When monoclinic AlGa3N2SbP [Cm] (1 + 1 superlattice) is calculated with LDA (remark: doubtful: it includes the strain energy of another functional's geometry), the formation energy is -0.3 eV per atom.
When a sheet of WTe2 (two layers, turned 180°, Te over Te) is calculated with rev-vdW-DF2, the electron affinity is 3.8 eV.
When a sheet of SnSe2 is calculated with PBE+D3(BJ), the electron affinity is 5.2 eV.
When hexagonal PdCo [P-6m2] is calculated with PBE+D2, the formation energy is 0.1 eV per atom.